DFT results

With r2SCAN, we obtain for HfZn3 (Cmcm) a CIE L* of 79, a redness (a*) of 0.00, a color parameter b* of 4 and a CIELAB chroma of 4.
Calculations on Ti5NbC6 (C2/m) with r2SCAN yield a CIE L* of 73, a redness (a*) of 2, a color parameter b* of -2 and a CIELAB chroma of 3.